At the PBE+D3(BJ) level, an As substitutional on S in GaLiS2 (I-42d, tetragonal) (site fraction 1/16) shows a total spin magnetic moment of the cell of 0.998 μ_B and a highest spin moment of any atom of 0.355 μ_B. According to LDA, a neutral vacant As site (next to 3 Al and 1 In) in Al2InAs3 (P3m1, trigonal) (54 atoms per supercell) (remark: doubtful: the moment doesn't fit the electron count, so bands are partly filled on this k-mesh) has a total spin magnetic moment of the cell of 0.750 μ_B and a highest spin moment of any atom of 0.148 μ_B.